Computed values

ωB97M-V/SMD//B3LYP-D4 predicts that the aqueous cleavage of the Si-Si bond of SiH(OH)-SiH2 in the ring SiH(OH)(SiH2)4 (a cluster model of amorphous silicon) by HF2⁻ (3 additional explicit water molecules, 1 M etchant, associative mechanism) (remark: this method missed its lab check) has a ΔE_elec of the product complex vs. separated reactants of -178.0 kJ mol⁻¹.
ωB97M-V/SMD//B3LYP-D4 gives the reaction of HF with Si(OH)3–OSiH3 (model compound for SiO2) that cleaves the Si–O linkage in aqueous solution (1 further explicit water, etchant at 1 mol/L, associative path) (remark: this method missed its lab check) a ΔE_elec of the product complex vs. separated reactants of -40.8 kJ mol⁻¹.
ωB97M-V/SMD//B3LYP-D4 predicts that the aqueous cleavage of the B-O bond of B(OH)2-OSi(OH)3 (a cluster model of borosilicate glass) by H2F3⁻ (3 further explicit waters, etchant at 1 mol/L, associative path) (remark: this method missed its lab check) has a ΔE_elec of the product complex vs. separated reactants of -90.5 kJ mol⁻¹.
ωB97M-V/SMD//B3LYP-D4 gives the aqueous cleavage of the Si-N bond of Si(NH2)3-N(CH3)2 (a cluster model of SiCN) by OH⁻ (3 further explicit waters, etchant at 1 mol/L, associative path) (remark: this method missed its lab check) a ΔE_elec of the product complex vs. separated reactants of -114.0 kJ mol⁻¹.